A neutral Zr-on-Ti antisite in ZrTi2O6 (space group C2) (36-atom cell) was studied in PBEsol, where its avg. 1NN radial relaxation around the defect (+ outward, − inward) equals 0.137 Å and its maximum host-atom displacement equals 0.310 Å.
A neutral C vacancy (site 2 of 3) in Nb6C3N (space group R3) (40-atom cell) was studied in r²SCAN, where its avg. 1NN radial relaxation around the defect (+ outward, − inward) equals 0.021 Å and its maximum host-atom displacement equals 0.133 Å.
Within r²SCAN, a neutral Ba vacancy in Ba2TiTaO6 (space group Fm-3m) (40-atom cell) is found to have an avg. 1NN radial relaxation around the defect (+ outward, − inward) of 0.043 Å and a maximum host-atom displacement of 0.069 Å.
A neutral Ti vacancy defect (next to 4 Rh and 10 Ti) in Ti₂Rh (space group Cmcm) (36-atom supercell) was studied in r²SCAN, where its avg. 1NN radial relaxation around the defect (+ outward, − inward) equals -0.033 Å and its maximum host-atom displacement equals 0.147 Å.
Within HSE06, a neutral Br vacancy defect in YInSnBr₆ (space group P312) (27-atom supercell) is found to have an avg. 1NN radial relaxation around the defect (+ outward, − inward) of -0.161 Å and a maximum host-atom displacement of 0.658 Å.
Within HSE06, a neutral O vacancy defect (site 2 of 3) in johachidolite (CaAlB₃O₇) (48-atom supercell) is found to have an avg. 1NN radial relaxation around the defect (+ outward, − inward) of -0.126 Å and a maximum host-atom displacement of 0.139 Å.
A neutral Te vacancy (next to 3 Hg and 1 Zn) in HgZn3STe3 (space group P3m1) (32-atom cell) was studied in r²SCAN, where its avg. 1NN radial relaxation around the defect (+ outward, − inward) equals -0.344 Å and its maximum host-atom displacement equals 0.726 Å.